[r2SCAN] LaAu5 [F-43m]: formation enthalpy = -0.54 eV per atom
[SCAN+rVV10] Zr2TiRh3 [P4/mmm] (remark: doubtful: it includes the strain energy of another functional's geometry): formation enthalpy = -0.89 eV per atom
[PBEsol+D3] Mg3CdS4 [Cmmm]: formation enthalpy = -1.34 eV per atom
[PBEsol] InAl3BAs5 [R3m]: formation enthalpy = -0.14 eV per atom